DFT results

Calculations on a Sn dopant on a Zn site in zincblende zinc selenide (F-43m, #216) (defect charge of +2) with hybrid DFT (HSE06) yield a nearest-neighbor Sn–Se distance (4 Se atoms) of 2.55 Å and a Sn–Se stretching force constant for the 4 nearest Se neighbors of 7.2 eV/Å².